{"compound": "monoclinic HfO2", "space_group": "P21/c", "system": "Si on Hf's site next to a vacancy of O, charge +1, spin 1/2, on the O site with 3 Hf at a mean 2.08 Å, about C1 symmetry, nucleus: O with 4 Hf at 2.11 to 2.30 Å, 2.11 Å from the atom with the most spin", "method": "r2SCAN on HSE06 geometries", "remark": "this charge is never the stable one; in a test radical the isotropic part was over 25% off the all-electron value", "isotropic ¹⁷O hyperfine coupling a [MHz]": -13.1, "axial ¹⁷O hyperfine coupling b (A∥ = a + 2b) [MHz]": -1.95}
{"compound": "alpha-quartz SiO2", "space_group": "P3221", "system": "Se on O's site, charge -1, spin 1/2, about C1 symmetry, nucleus: O with 2 Si at 1.60 to 1.62 Å, 4.09 Å from the atom with the most spin", "method": "PBEsol on HSE06 geometries", "remark": "this charge is never the stable one", "isotropic ¹⁷O hyperfine coupling a [MHz]": -12.1, "axial ¹⁷O hyperfine coupling b (A∥ = a + 2b) [MHz]": -0.60, "quadrupole coupling eQVzz/h of ¹⁷O [MHz]": -4.77, "net spin on the atom (in its Voronoi cell) [electrons]": 0.007}